HfZrO4 (P21/c), interstitial Al; DFT-r2SCAN; effective volume of one added aluminum atom 6.9 Å3; Δμ_tot of the cell upon incorporation of a single Al atom 0.00 μ_B
zinc orthosilicate-IV, aluminum interstitial; DFT-r2SCAN (remark: with one Zn atom pushed out of its site); effective volume of one added aluminum atom 25.6 Å3